Formula; Case; Method; Remark; Range (max − min) of O 1s shifts over like atoms in the initial-state approximation [eV]
hydroxylated alpha-phase Al2O3 (0001) with 15.3 × 10¹⁴ bridging OH groups per cm²; "O atom (in H2HfO2; bonded to H and Hf; one of 2 alike) of the adsorbed product of the step O-H* + O-Hf(OH)3* → (O)2Hf(OH)2* + H2O (earlier: HfCl4 binds at O-H and loses Cl as HCl, then H2O replaces the grafted group's Cl with OH, releasing HCl (three times)), surface coverage 0.73 nm⁻²"; r2SCAN on r2SCAN+rVV10 geometries; the product may have lower forms; 0.33